Computed values

## surface-bound AlCl on the (0001) facet of ruthenium, 1.02 nm² surface supercell
rev-vdW-DF2 results
remark: not checked against measurements; lies above a mixture of thinner and denser layers in rev-vdW-DF2
average E_ads at 2.9 adsorbates/nm², negative for exothermic adsorption: -3.15 eV
average E_ads at 3.9 adsorbates/nm², negative for exothermic adsorption: -3.24 eV
average E_ads at 5.9 adsorbates/nm², negative for exothermic adsorption: -3.30 eV

## surface-bound C2H4 on the (111) facet of rhodium, 1.01 nm² surface supercell
optB88-vdW//rev-vdW-DF2 results
average E_ads at 1.0 adsorbates/nm², negative for exothermic adsorption: -1.23 eV
average E_ads at 2.0 adsorbates/nm², negative for exothermic adsorption: -1.21 eV
average E_ads at 3.0 adsorbates/nm², negative for exothermic adsorption: -1.18 eV
average E_ads at 4.0 adsorbates/nm², negative for exothermic adsorption: -1.17 eV
average E_ads at 5.0 adsorbates/nm², negative for exothermic adsorption: -1.11 eV
average E_ads at 6.0 adsorbates/nm², negative for exothermic adsorption: -0.95 eV

## an adlayer of AlCl on Ir(111), 1.03 nm² cell
RPBE//rev-vdW-DF2 results
remark: not checked against measurements; at best metastable in rev-vdW-DF2
average E_ads at 12.6 adsorbates/nm², negative for exothermic adsorption: -1.97 eV